Simulation summary

| compound | space group | case | theory | calculated energy band gap [eV] |
|---|---|---|---|---|
| orthorhombic Ni5As2 | Ibam | (010) face, film 11.2 angstroms in thickness | r²SCAN | 0.00 |
| tetragonal ordered Mg0.2Cd0.8O | I4/m | - | HSE06 | 1.33 |
| monoclinic Co2PtNi8 | C2/m | (100) face, film 6.1 angstroms in thickness | HSE06 | 0.00 |
| YFe2BSi | I4mm | - | MGGAC | 0.00 |
| orthorhombic InAl2NP2 | Imm2 | (100) face, film 5.6 angstroms in thickness | r2SCAN+D4 | 1.32 |
| Co5Ga6 | Immm | - | LDA | 0.00 |
| tetragonal Pt2Au | I4/mmm | (100) face, film 5.6 angstroms in thickness | HSE06 | 0.00 |
| MoSi3C4 | Cm | (010) surface, 7.7 Å film | r²SCAN | 0.00 |